DFT results

According to PBEsol, Pt substituting for Al (site 2 of 2) in CaAl2O4 (P21/m) (12.5% Pt) has a M$_{tot}$ per cell of 1 μ_B and a max. atomic spin moment m$_{s}$ of 0.508 μ_B.
According to PBEsol, a neutral Na-site vacancy (site 1 of 4) in FeNa$_{4}$O$_{3}$ (Cc, #9) (32-atom supercell) has a M$_{tot}$ per cell of 15 μ_B and a max. atomic spin moment m$_{s}$ of 3.118 μ_B.
At the PBEsol level, Ta substituting for Y (site 2 of 3) in B-type yttria (site fraction 1/18) shows a M$_{tot}$ per cell of 2 μ_B.
At the LAK level, Hf substituting for Bi (site 2 of 2) in ordered BiOCl$_{0.5}$Br$_{0.5}$ (P4mm, #99) (site fraction 1/8) (remark: doubtful) shows a M$_{tot}$ per cell of 0.337 μ_B and a max. atomic spin moment m$_{s}$ of 0.057 μ_B.
At the PBEsol level, Hg substituting for Ag in AgFRaS (P4/nmm, #129) (site fraction 1/8) (remark: doubtful: the moment doesn't fit the electron count, so bands are partly filled on this k-mesh) shows a M$_{tot}$ per cell of 0.775 μ_B and a max. atomic spin moment m$_{s}$ of 0.159 μ_B.
According to r2SCAN+rVV10, P substituting for S (next to 1 Mg and 3 Zn) in MgS$_{3}$Zn$_{2}$ (Pmn2$_{1}$, #31) (site fraction 1/12) has a M$_{tot}$ per cell of 1 μ_B and a max. atomic spin moment m$_{s}$ of 0.368 μ_B.
At the r2SCAN+rVV10 level, Ir substituting for vanadium in high-pressure delta-vanadium(V) oxide (site fraction 1/8) shows a M$_{tot}$ per cell of 2 μ_B and a max. atomic spin moment m$_{s}$ of 0.777 μ_B.
At the TM level, Si substituting for N (site 3 of 7) in Y3Sc4N7 (Imm2) (1 in 14) (remark: doubtful) shows a M$_{tot}$ per cell of 0.270 μ_B and a max. atomic spin moment m$_{s}$ of 0.048 μ_B.
At the r2SCAN+D3(BJ) level, Ge substituting for N in AtNTh (P4/nmm, #129) (site fraction 1/8) shows a M$_{tot}$ per cell of 1 μ_B and a max. atomic spin moment m$_{s}$ of 0.316 μ_B.
According to r2SCAN, In substituting for Zn in N$_{12}$OP$_{6}$Zn$_{4}$ (I$\bar{4}$3m, #217) (site fraction 1/8) has a M$_{tot}$ per cell of 1 μ_B and a max. atomic spin moment m$_{s}$ of 0.193 μ_B.
At the r2SCAN+rVV10 level, a neutral Rb vacancy (site 1 of 3) in Rb3BiF6 (R3) (30-atom cell) shows a M$_{tot}$ per cell of 1 μ_B and a max. atomic spin moment m$_{s}$ of 0.182 μ_B.
At the SCAN+rVV10 level, a neutral N-site vacancy (site 4 of 6) in AlGa$_{4}$N$_{6}$Sc (P3m1, #156) (36-atom supercell) shows a M$_{tot}$ per cell of 1 μ_B and a max. atomic spin moment m$_{s}$ of 0.155 μ_B.
According to r2SCAN, Zr substituting for Mg (4-fold site) in magnesium orthosilicate (Cmc2$_{1}$, #36) (site fraction 1/12) has a M$_{tot}$ per cell of 2 μ_B.
According to GAM, C substituting for N (6-fold site) in Ca$_{3}$N$_{3}$Nb (Cmcm, #63) (site fraction 1/12) (remark: doubtful) has a M$_{tot}$ per cell of 0.000 μ_B and a max. atomic spin moment m$_{s}$ of 0.000 μ_B.
According to PBEsol, Mg substituting for Au (site 1 of 2) in KAuCl4 (P21/c) (1 in 4) has a M$_{tot}$ per cell of 1 μ_B and a max. atomic spin moment m$_{s}$ of 0.406 μ_B.
At the mBEEF level, Lu substituting for Sr in strontium peroxide (Cmcm, #63) (site fraction 1/12) shows a M$_{tot}$ per cell of 1 μ_B and a max. atomic spin moment m$_{s}$ of 0.451 μ_B.